interstitial H near the interface of Si3N4 on the polar faces of Al0.25Ga0.75N, 2.0 Å into the Al0.25Ga0.75N from interface 2, the N face, (000-1), of Al0.25Ga0.75N against Si3N4, bonded to 1 N at charge +1, bonded to 3 Al at charge -1 by HISS (remark: one site in one model; a metastable level in HSE06; the same calculation in HSE06 missed its lab check) -> transition level above valence band of Al0.25Ga0.75N (0/-1) 2.14 eV
V_Ga near the SiO2/Al0.25Ga0.75N interface on the polar faces of Al0.25Ga0.75N, 0.8 Å into the Al0.25Ga0.75N from interface 1, the metal face, (0001), of Al0.25Ga0.75N against SiO2, at a site bonded to 3 N + 1 O by TASK (remark: one site in one model; includes a wider rearrangement of the stack; not converged with the cell's size; the same calculation in HSE06 missed its lab check) -> transition level above valence band of Al0.25Ga0.75N (-2/-3) 2.20 eV
substitutional N on the O site near the interface of Al2O3 on Al0.25Ga0.75N(0001), 1.0 Å inside the amorphous Al2O3 from interface 1, where it meets the Ga face (0001) of Al0.25Ga0.75N, site with bonds to 2 Al and 1 Ga by r²SCAN (remark: one site in one model; the glass itself may hold the carrier; includes a wider rearrangement of the stack; not converged with the cell's size; the same calculation in HSE06 missed its lab check) -> transition level above valence band of Al0.25Ga0.75N (+2/0) 0.50 eV